{"formula": "ZrSnS2Se2", "sg": "Cm", "case": "-1.5% biaxial strain in the (010) plane", "xc": "r2SCAN", "V/N [Å3/atom]": 25.1}